LDA predicts that the TiC/HfO2 (2.1 nm)/SiO2 (0.5 nm) stack with 2 Ta in the cap plane, 3 vacancies in the oxygen plane and 4 vacancies in the contact plane has a threshold voltage (Vt) of 0.545 V, a log₁₀ of the gate current density Jg of -5.42 A/cm², a channel sheet density Ns of 2.51 10¹²/cm², a metal gate EWF of 4.74 eV and a work of separation per unit area of 11.3 J/m^2.